We ran r²SCAN+SOC on the PdZr$_2$Si$_2$(100) surface [Immm] (3.8 Å thick film) (remark: doubtful: it includes the strain energy of another functional's geometry) and found that its surface energy per unit area is 2.19 J m-2. We ran MS-PBEl on the W$_{\mathrm{Pt}}$ defect (4-fold site) in diplatinum silicide [P31m] (1-in-18 replacement) (remark: doubtful: it includes the strain energy of another functional's geometry) and found that its substitutional energy is 2.63 eV. When the Pd$_{\mathrm{Ni}}$ defect in NiPt$_3$Zr$_2$Si$_4$ [P$\bar{4}$m2] (1-in-4 replacement) is calculated with DFT-PBEsol, the substitutional energy is 0.13 eV. We ran LAK on SnPb$_5$Se$_6$ [P2/m] (remark: doubtful: it includes the strain energy of another functional's geometry) and found that its formation enthalpy is -0.62 eV/atom. We ran r²SCAN+D3(BJ) on the SnPtRhSc(100) surface [I$\bar{4}$m2] (4.2 Å thick film) and found that its E$_{vac}$ − E$_F$ is 3.64 eV. We ran MS0 on the v$_{\mathrm{Sr}}^{0}$ defect (23-fold site) in VSr$_3$Si$_2$O$_8$ [P$\bar{3}$m1] (42-atom supercell) (remark: doubtful: the cell's symmetry or starting geometry may have kept it from a lower structure) and found that its maximum spin magnetic moment on a single atom is 2.128 Bohr magnetons. When the GaNiTa(10$\bar{1}$0) surface [P$\bar{6}$2m] (5.4 Å thick film) is calculated with HISS, the E$_{vac}$ − E$_F$ is 4.26 eV. When ordered CdSe$_{0.4}$Te$_{0.6}$ [Imm2] is calculated with DFT-PBEsol, the volume per atom is 31.6 Å3/atom. We ran DFT (LDA) on In substituting for Mo (next to 6 Se) in NbMo3Se4Te4 [P3m1] (1 in 9) (remark: doubtful: it includes the strain energy of another functional's geometry) and found that its substitutional energy is 3.17 eV. We ran SevenNet-0 (machine-learned potential) on the Ge$_{\mathrm{As}}$ defect (site 2 of 2) in Mo$_3$Cs$_2$As$_3$ [P$\bar{6}$m2] (1-in-12 replacement) and found that its substitutional energy is 0.42 eV. When VTiZrN$_3$ [P3m1] is calculated with AM05, the near-Fermi-level density of states (DOS, window half-width ≈ 0.4 eV) is 0.558 states/eV per atom. We ran DFT-HSE06 on the Rh$_{\mathrm{Ir}}^{0}$ defect in Ga$_4$RhIr$_2$ [I4/mmm] (28-atom simulation cell, with respect to the elemental phases) (remark: doubtful: it includes the strain energy of another functional's geometry) and found that its formation enthalpy is -0.67 eV.